Calculated properties

[r2SCAN] V2TcRu (space group Fm-3m): net magnetic moment = 0.2 μB/atom
[r2SCAN] CoAl6 (space group Cmcm, no. 63): net magnetic moment = 0.0 μB/atom